Calculated properties

## reduced-density amorphous InGaZnO$_{4}$ (ρ = 5.24 g cm⁻³), Ga atom (bonded to 4 O; 2.97 Å from the defect) at interstitial H (charge -1; as H on metal; nearest metals Ga at 1.5 Å, Zn at 2.7 Å, Ga at 2.8 Å, Ga at 3.0 Å and In at 3.0 Å)
DFT (r2SCAN) results
remark: such values missed their lab check; a learned potential made the glass; usually not the lowest form at this charge
quadrupole coupling C_Q of ⁷¹Ga: 25.2 MHz
field-gradient asymmetry η: 0.19

## amorphous SiO2, reaction Si-O + HF → Si-F + H-O of one molecule with one Si-O bond, at one 1.63 Å bond picked as typical, with the attacked Si bonded to 4 O, and the leaving O to 2 Si at an angle of 126° to the bond
PBE0-D3(BJ) on r²SCAN+rVV10 geometries results
remark: a learned potential made the glass; the highest of 2 saddles
theoretical gap of the cell at Γ (at the transition state): 8.09 eV